crystal & space group & case & method & remark & result \\
\hline
pseudo-hollandite TlCr$_{5}$Se$_{8}$ & - & neutral thallium self-interstitial (Tl$_\text{i}$), 28 atoms per supercell & CAM-B3LYP & - & computed E$_{LUMO}$ − E$_{HOMO}$ 1.595 eV; total magnetic moment per cell 31 μ_B; maximum local spin moment 3.293 μ_B \\
KIBr2 & R-3m & Te substituting for Br, 1 in 14 & LDA & - & total magnetic moment per cell 1 μ_B; maximum local spin moment 0.599 μ_B \\
Sr$_{3}$Ga$_{8}$ & P-1 & neutral strontium vacancy defect (Vac$_\text{Sr}$) (14-fold site), 44-atom supercell, Ga-rich conditions & rev-vdW-DF2 & doubtful: it includes the strain energy of another functional's geometry & formation energy E$_{f}$ 1.3 eV \\
PtAgO$_{2}$(001) surface & P2/m & 8.4-Å-thick slab & r2SCAN & - & avg. NN distance r$_{NN}$ 2.031 Å; film thickness measured between the outermost atomic centers 6.709 Å; smallest interatomic separation 1.988 Å \\
Ni$_{2}$CuAl$_{3}$ & P2$_{1}$/m & neutral antisite copper on the nickel sublattice (Cu$_\text{Ni}$) (site 2 of 2), 24 atoms per supercell & r2SCAN & - & mean outward relaxation of the nearest neighbours around the defect 0.031 Å; largest displacement of a host atom 0.034 Å \\
Sc$_{6}$Zn$_{2}$CS & C2/m & - & HSE06 & - & average DOS within approximately ±0.4 eV of the Fermi level 0.604 states/eV per atom; Voigt–Reuss–Hill shear modulus 48.22 GPa; Young's modulus (Voigt–Reuss–Hill average) 120.3 GPa; highest zone-center phonon frequency of the computed cell 486.8 cm⁻¹; VRH Poisson's ratio 0.247; speed of sound (longitudinal, polycrystalline) 6.114 km/s \\
AlB$_{2}$N$_{3}$ & P6$_{3}$mc & silicon dopant on an aluminum site (Si$_\text{Al}$), 25% Si substitution & PBEsol & doubtful: the moment doesn't fit the electron count, so bands are partly filled on this k-mesh & total magnetic moment per cell 0.736 μ_B; maximum local spin moment 0.102 μ_B \\
FeAl3Si2 & Pbcn & Co substituting for Fe, 1 in 4 & r2SCAN & - & lattice parameter a 6.010 Å; unit-cell edge length b 6.012 Å; c-axis length 9.439 Å; average distance from the dopant site to its 10 nearest neighbors 2.479 Å; ΔV/V (per-atom volumes) -0.049 % \\
hafnium trisulfide & P2$_{1}$/m & lanthanum dopant on a hafnium site (La$_\text{Hf}$), 1 out of 8 & rVV10 & - & ΔE$_{sub}$ 0.2 eV \\
Pb$_{5}$SSe$_{2}$Te$_{2}$ & C2/m & - & WC & - & computed lowest direct band-gap energy E$_{dir}$ 0.485 eV \\
hafnium pentatelluride & Cmcm & tin dopant on a hafnium site (Sn$_\text{Hf}$), 1 out of 6 & rev-vdW-DF2 & doubtful & ΔE$_{sub}$ 3.2 eV \\
LaRhGa & P4/nmm & - & LDA & - & average DOS within approximately ±0.2 eV of the Fermi level 0.778 states/eV per atom \\
YbCu4Al8 & Immm & neutral Yb-on-Al antisite (14-fold site), 26-atom cell, from the pure elements & r2SCAN & - & formation energy E$_{f}$ 0.9 eV \\
ordered InP$_{0.5}$Sb$_{0.5}$ & - & thin film exposing the (110) face, ca. 9 Å thick, outermost phosphorus exchanged for nitrogen & PBEsol & - & computed lowest direct band-gap energy E$_{dir}$ 0.600 eV \\
Ba$_{2}$MgZn$_{3}$Al$_{4}$ & P-4m2 & neutral barium vacancy defect (Vac$_\text{Ba}$), pure-element reservoirs, 30-atom supercell & HSE06 & doubtful: it includes the strain energy of another functional's geometry & formation energy E$_{f}$ 3.4 eV \\
VSiC$_{2}$ & P3m1 & neutral vanadium self-interstitial, 48 atoms per supercell & r²SCAN+D3(BJ) & - & average DOS within approximately ±0.4 eV of the Fermi level 0.416 states/eV per atom \\
IrRh & R-3m & neutral rhodium vacancy defect (Vac$_\text{Rh}$), 32 atoms per supercell & HSE06 & - & average DOS within approximately ±0.4 eV of the Fermi level 0.802 states/eV per atom \\
RhCu$_{4}$Zn$_{5}$(101) surface & P4/mmm & 11.6-Å-thick slab & vdW-DF-cx & doubtful: it includes the strain energy of another functional's geometry & surface energy γ 2.2 J/m^2 \\
SrScSb & P4/nmm & neutral strontium self-interstitial (Sr$_\text{i}$), pure-element reservoirs, 24-atom supercell & MS-B86bl & doubtful: it includes the strain energy of another functional's geometry & formation energy E$_{f}$ 3.6 eV \\
ScNi$_{2}$Si & P6$_{3}$/mmc & neutral antisite nickel on the silicon sublattice (Ni$_\text{Si}$), pure-element reservoirs, 32-atom supercell & HSE06 & doubtful: it includes the strain energy of another functional's geometry & formation energy E$_{f}$ 2.7 eV \\
Cu$_{2}$Al$_{5}$ & I4/mmm & - & HSE06 & doubtful: it includes the strain energy of another functional's geometry & E$_{form}$ 0.0 eV/atom \\
ZnCdIn$_{2}$Ga$_{2}$Se$_{4}$Te$_{4}$ & C2 & - & PET-OMat-S (machine-learned potential) & - & Voigt–Reuss–Hill shear modulus 15.75 GPa; Young's modulus (Voigt–Reuss–Hill average) 39.65 GPa; highest zone-center phonon frequency of the computed cell 228.7 cm⁻¹; ΔH$_{mix}$ relative to CdInGaSe$_{2}$Te$_{2}$ (C2) and ZnInGaSe$_{2}$Te$_{2}$ (C2) 2.780 meV per atom; VRH Poisson's ratio 0.259; speed of sound (longitudinal, polycrystalline) 3.055 km/s \\
PtSTe & Pm & antimony dopant on a tellurium site (Sb$_\text{Te}$) (site 1 of 4), 1 out of 8 & HSE06+D3(BJ) & - & ΔE$_{sub}$ -0.2 eV \\
SiAsS & P-1 & free-standing 2D crystal, 2-layer slab & MACE-MPA-0+D3(BJ) (machine-learned potential) & - & energy of cleavage 0.3 J/m^2 \\